Calculations on Rb₂MnTe₂ (Ibam) with r2SCAN+rVV10 yield an energy above hull (E_hull) of 0.0 meV atom⁻¹, an energy of cohesion of 3.11 eV atom⁻¹, a theoretical density of 4.12 g/cm³ and a SOC-corrected formation energy of -1.073 eV atom⁻¹. Calculations on Ti4CN3 (P2/c) with DFT (r2SCAN) yield a R(450 nm) of 26 %, a R(550 nm) of 19 %, a R(633 nm) of 62 % and a R(650 nm) of 68 %.